Calculated properties

Al2PAs (space group R3m), neutral Al-on-As antisite, under +1.2% of biaxial strain in the (0001) plane ({111} on the underlying cubic axes), 28-atom cell; revPBE; total spin moment per cell 2 μB; largest on-site spin moment 0.139 μB
WMo3S4Te4 (space group Pm), neutral Mo vacancy (site 3 of 3), 24-atom cell; rev-vdW-DF2 (remark: doubtful); total spin moment per cell 0.445 μB; largest on-site spin moment 0.155 μB
Ge2 S1 Se1, Al_Ge (next to 2 S and 1 Se) in a sheet, 12.5% Al-doped; LAK (remark: doubtful: the moment doesn't fit the electron count, so bands are partly filled on this k-mesh); total spin moment per cell 0.778 μB; largest on-site spin moment 0.094 μB
germanium (space group P-3m1), V_Ge (q = 0), calculated in a cell of 36 atoms; PBEsol; total spin moment per cell 0.001 μB; largest on-site spin moment 0.000 μB
Al1 Bi2 O6 Sc1 (space group R-3), Pb_Bi, 1 of 8 replaced; PBEsol; total spin moment per cell 0.922 μB; largest on-site spin moment 0.167 μB
Ge3 N8 Si3 (space group C2), V_N (q = 0) (site 3 of 4), calculated in a cell of 28 atoms; HSE06@PBE (remark: doubtful); total spin moment per cell 1 μB
LN-type zinc tin trioxide, Al_Sn, 1 of 8 replaced; r2SCAN; total spin moment per cell 1 μB; largest on-site spin moment 0.095 μB
Ga4 In1 P5 (space group Cm), V_Ga (q = 0) (site 3 of 4), calculated in a cell of 30 atoms; PBEsol (remark: doubtful); total spin moment per cell 1.001 μB
Hf1 O8 Ti2 W1 (space group Cmm2), Mo_Ti (site 2 of 2), 1 of 4 replaced; PBE (remark: doubtful); total spin moment per cell 2.245 μB; largest on-site spin moment 0.604 μB
YScTa2O8 (space group P2), neutral Ta vacancy (site 2 of 2), 24-atom cell; PBE; total spin moment per cell 5 μB; largest on-site spin moment 0.697 μB
InGaSSe (space group R3m), Pb substituting for In, 1 in 7; PBEsol+D3(BJ) (remark: doubtful); total spin moment per cell 0.474 μB; largest on-site spin moment 0.065 μB
S3 Se1 Zn4 (space group P3m1), V_Zn (q = 0) (site 4 of 4), calculated in a cell of 32 atoms; PBE (remark: doubtful: the moment doesn't fit the electron count, so bands are partly filled on this k-mesh); total spin moment per cell 0.898 μB; largest on-site spin moment 0.128 μB
Al3 Ga1 Mg2 O8 (space group R-3m), V_Al (q = 0), calculated in a cell of 28 atoms; PBE; total spin moment per cell 3.001 μB; largest on-site spin moment 0.447 μB
MgCdHg3S5 (space group Imm2), Ag substituting for Hg (site 3 of 3), 16.7% Ag; PBEsol (remark: doubtful); total spin moment per cell 0.405 μB; largest on-site spin moment 0.072 μB
HfZrO4 (space group P-4m2), neutral Hf vacancy, under +2.4% of biaxial strain in the (001) plane, 48-atom cell; LAK; total spin moment per cell 4 μB; largest on-site spin moment 0.619 μB
iron trigallide (space group P4_2/mnm), V_Fe (q = 0), calculated in a cell of 32 atoms; RPBE (remark: doubtful: the moment doesn't fit the electron count, so bands are partly filled on this k-mesh); total spin moment per cell 1.372 μB; largest on-site spin moment 0.707 μB
C4 Ge3 Si1 (space group P-43m), Sb_Si, 1 of 4 replaced; optB88-vdW (remark: doubtful); total spin moment per cell 0.476 μB; largest on-site spin moment 0.015 μB
γ-lithium metaaluminate, Co_Al, 1 of 8 replaced; LDA; total spin moment per cell 4 μB; largest on-site spin moment 2.788 μB
Bi3 Sb1 Se3 Te3 (space group P1), Ti_Bi (site 1 of 3), 1 of 9 replaced; r²SCAN+rVV10; total spin moment per cell 1 μB; largest on-site spin moment 0.835 μB
ScTaS6 (space group Pm), neutral S vacancy (site 6 of 6), 32-atom cell; rev-vdW-DF2 (remark: doubtful: the moment doesn't fit the electron count, so bands are partly filled on this k-mesh); total spin moment per cell 1.175 μB; largest on-site spin moment 0.143 μB
triclinic ruthenium tetraphosphide, Co_Ru (site 1 of 2), 1 of 6 replaced; PBEsol; total spin moment per cell 1 μB; largest on-site spin moment 0.556 μB
Mo4 S7 Te1 (space group Pm), Fe_Mo (site 1 of 4), 25% Fe-doped; LAK (remark: doubtful); total spin moment per cell 2.049 μB; largest on-site spin moment 2.580 μB
zinc-blende ZnS (space group F-43m), neutral Zn vacancy, 32-atom cell; r2SCAN (remark: doubtful: the moment doesn't fit the electron count, so bands are partly filled on this k-mesh); total spin moment per cell 0.889 μB; largest on-site spin moment 0.099 μB
Al2 Ga3 N6 Sc1 (space group Cm), V_Al (q = 0) (site 1 of 2), calculated in a cell of 36 atoms; r2SCAN; total spin moment per cell 3.001 μB; largest on-site spin moment 0.559 μB
indium(I) tetrafluoroborate (space group Pnma), V_F (q = 0) (site 2 of 3), calculated in a cell of 24 atoms; revPBE; total spin moment per cell 1 μB; largest on-site spin moment 0.108 μB
ZrSiC2 (space group P3m1), neutral C vacancy (next to 4 Zr), 32-atom cell; PBE (remark: doubtful: the moment doesn't fit the electron count, so bands are partly filled on this k-mesh); total spin moment per cell 1.31 μB; largest on-site spin moment 0.125 μB
InGa3Te4 (space group P3m1), As substituting for Te (site 1 of 4), 6.25% As; PBEsol+D3(BJ) (remark: doubtful); total spin moment per cell 0.000 μB; largest on-site spin moment 0.000 μB
molybdenum(IV) sulfide, Re_Mo in a sheet, 14.3% Re-doped; PBEsol (remark: doubtful: the moment doesn't fit the electron count, so bands are partly filled on this k-mesh); total spin moment per cell 0.554 μB; largest on-site spin moment 0.162 μB
Ba2 O9 Sr1 Ti3 (space group Pm), N_O (site 1 of 9), 5.56% N-doped; PBE; total spin moment per cell 1 μB; largest on-site spin moment 0.593 μB
trigonal LN, W_Nb, 1 of 8 replaced; PBE (remark: doubtful); total spin moment per cell 0.333 μB; largest on-site spin moment 0.139 μB
Ge1 O8 Sn3 (space group Immm), N_O (site 3 of 3), 1 of 16 replaced; r²SCAN+D3(BJ) (remark: doubtful); total spin moment per cell 1 μB
CuAlCr4S8 (space group I-4m2), Ni substituting for Cr, 1 in 8; LDA; total spin moment per cell 20 μB; largest on-site spin moment 3.191 μB